Simulation summary

PET-OMat-S (machine-learned potential) gives HfZrPd2Sn2 [P-4m2] (1 + 1 superlattice) an arithmetic mean of the Voigt and Reuss shear moduli of 55.01 GPa, a polycrystalline Young's modulus (Hill) of 142.7 GPa, a polycrystalline Poisson's ratio ν (Hill average) of 0.297, a longitudinal wave velocity of the polycrystalline aggregate of 4.545 km s⁻¹, a transverse sound velocity vt of the polycrystalline aggregate of 2.441 km s⁻¹ and a Debye temperature from elastic constants of 291.4 K.